{"compound": "aqueous [TiO(C9H6NO)(OH)3]²⁻ ion", "system": "distorted octahedral, singlet, ligand bound by 1 phenolic O and 1 ring N; ligand, in any protonation state: 8-hydroxyquinolinate", "method": "ωB97M-V/SMD//B3LYP-D4 with no outer waters", "Ti IAO atomic charge [e]": 1.33, "intrinsic atomic orbital charge on the 8-hydroxyquinolinate ligand [e]": -0.65, "mean IAO fragment charge per hydroxido ligand [e]": -0.60, "oxo oxygen partial charge from intrinsic atomic orbital analysis [e]": -0.87, "IAO charge on the most positive H [e]": 0.369}